Q: What does derived from displacements and Berry phases for the dielectric response (r²SCAN+U) give for orthorhombic YCrO₃?
A: The average polar-mode frequency ⟨ω⟩ is 259 cm^-1.